Calculated properties

Formula & Case & Functional & Remark & Thermochemical threshold E$_{th}$(0 K) [eV] \\
\hline
gas-phase ion-pair formation e⁻ + GaMe(hfac) → Ga(hfac)⁻ + CH3⁺ + e⁻ & hfac: hexafluoroacetylacetonato & r²SCAN-D4//ωB97X-D3(BJ) & not checked against measurements & 9.59 \\
the gas-phase dissociative ionization e⁻ + Hf(NMe2)(OMe) → Hf(NMe2)⁺ + OCH3 + 2 e⁻ & - & CCSD(T)//ωB97X-D3(BJ) & not checked against measurements; spin-contaminated & 11.21 \\
ion-pair production in the gas phase (e + RuOF → RuO⁺ + F⁻ + e) & - & r²SCAN-D4//ωB97X-D3(BJ) & not checked against measurements; a ground state's spin is unsure & 10.35 \\
gas-phase ion-pair formation e⁻ + TeMe(SMe) → TeMe⁺ + SMe⁻ + e⁻ & - & ωB97M-V//ωB97X-D3(BJ) & not checked against measurements & 8.66 \\
the gas-phase dissociative electron attachment e⁻ + BCl(NH2) → BCl + NH2⁻ & - & CCSD(T)//ωB97X-D3(BJ) & not checked against measurements & 3.17 \\
the gas-phase dissociative electron attachment e⁻ + Te(OH)(OMe) → Te(OMe)⁻ + OH & - & r²SCAN-D4//ωB97X-D3(BJ) & not checked against measurements & 0.96 \\
gas-phase negative ion formation via e⁻ + WH$_{2}$F$_{3}$ → WHF$_{3}$⁻ + H & - & ωB97M-V//ωB97X-D3(BJ) & not checked against measurements; a ground state's spin is unsure & 0.63 \\
the gas-phase dissociative electron attachment e⁻ + SbH2(SMe) → SbH2 + SMe⁻ & - & B2GP-PLYP-D3(BJ)//ωB97X-D3(BJ) & not checked against measurements & 0.62 \\
ZrCl⁻ formation through loss of neutral OH in DEA to gaseous ZrCl(OH) & - & ωB97M-V//ωB97X-D3(BJ) & not checked against measurements; a ground state's spin is unsure & 4.54 \\
dissociative ionization of gaseous SiHBr into SiH + Br⁺ + 2 e⁻ by electron impact & - & r²SCAN-D4//ωB97X-D3(BJ) & not checked against measurements & 15.59 \\
gas-phase dissociative ionization e⁻ + Si(NMe2)(OEt) → Si(NMe2) + OEt⁺ (rearranged) + 2 e⁻ & - & PBE0-D3(BJ)//ωB97X-D3(BJ) & not checked against measurements & 10.71 \\
Al(CF$_{3}$)$_{2}$⁻ formation through loss of neutral CF$_{3}$ in DEA to gaseous Al(CF$_{3}$)$_{3}$ & - & B2GP-PLYP-D3(BJ)//ωB97X-D3(BJ) & not checked against measurements & 0.56 \\
the gas-phase dissociative electron attachment e⁻ + InH3(PMe3) → InH2(PMe3) + H⁻ & - & B2GP-PLYP-D3(BJ)//ωB97X-D3(BJ) & not checked against measurements & 2.54 \\
gas-phase electron-impact dissociative ionization e + Se(CF$_{3}$)Cl → Se(CF$_{3}$)⁺ + Cl + 2e & - & CCSD(T)//ωB97X-D3(BJ) & not checked against measurements & 12.50 \\
gas-phase dissociative electron attachment e⁻ + ReO2(NMe2) → ReO2 + NMe2⁻ & - & PBE0-D3(BJ)//ωB97X-D3(BJ) & not checked against measurements & 3.92 \\
HfCl$_{3}$⁺ + NCO⁻ channel in the electron-impact ion-pair dissociation of gas-phase HfCl$_{3}$(NCO) & - & r²SCAN-D4//ωB97X-D3(BJ) & not checked against measurements & 9.79 \\
gas-phase dissociative electron attachment e⁻ + AlMeBr → AlBr + CH3⁻ & - & B2GP-PLYP-D3(BJ)//ωB97X-D3(BJ) & not checked against measurements & 1.49 \\
the gas-phase ion-pair formation e⁻ + ZnEt(nPr) → Zn(nPr)⁺ + C2H5⁻ + e⁻ & - & B2GP-PLYP-D3(BJ)//ωB97X-D3(BJ) & not checked against measurements & 9.88 \\
SnH$_{3}$⁺ + NH$_{2}$⁻ channel in the electron-impact ion-pair dissociation of gas-phase SnH$_{3}$(NH$_{2}$) & - & r²SCAN-D4//ωB97X-D3(BJ) & not checked against measurements & 10.12 \\
gas-phase ion-pair formation e⁻ + PdCp(allyl) → Pd(allyl)⁺ + Cp⁻ + e⁻ & - & r²SCAN-D4//ωB97X-D3(BJ) & not checked against measurements & 7.91 \\
ion-pair production in the gas phase (e + HfClBr$_{3}$ → HfBr$_{3}$⁺ + Cl⁻ + e) & - & B2GP-PLYP-D3(BJ)//ωB97X-D3(BJ) & not checked against measurements & 9.26 \\
gas-phase dissociative electron attachment e⁻ + SiMe3(acac) → SiMe2(acac)⁻ (rearranged) + CH3 & acac: acetylacetonato & PBE0-D3(BJ)//ωB97X-D3(BJ) & not checked against measurements & 1.86 \\
the gas-phase dissociative electron attachment e⁻ + C2H4 → CH2⁻ + CH2 & parent molecule: ethylene & PBE0-D3(BJ)//ωB97X-D3(BJ) & not checked against measurements & 6.67 \\
the gas-phase ion-pair formation e⁻ + AsBr3 → AsBr2⁺ + Br⁻ + e⁻ & - & ωB97M-V//ωB97X-D3(BJ) & not checked against measurements & 7.62 \\